First-principles data

r²SCAN run on CoPt2NiGe4 (space group Pm), +1.6% uniaxial strain along [100], other dimensions held finished: electronic DOS in a window of about ±0.2 eV centered on the Fermi energy = 0.353 states/eV per atom, strain energy = 2.872 meV/atom, longitudinal stress in uniaxial tension (+) or compression (−) = 3.945 GPa